First-principles data

r2SCAN run on ZrSiO4 (I41/amd), N on O's site next to P on Si's site, charge -2 (remark: such values missed their lab check, which had only other elements) finished: initial-state Zr 3d core-level shift ΔEB with respect to the perfect crystal for the atom at 2.7 Å from the defect centre = -1.34 eV, initial-state Zr 3d core-level shift ΔEB with respect to the perfect crystal for the atom at 2.9 Å from the defect centre = -1.03 eV, initial-state Zr 3d core-level shift ΔEB with respect to the perfect crystal for the atom at 3.4 Å from the defect centre = -0.54 eV, initial-state Zr 3d core-level shift ΔEB with respect to the perfect crystal for the atom at 4.2 Å from the defect centre = -1.40 eV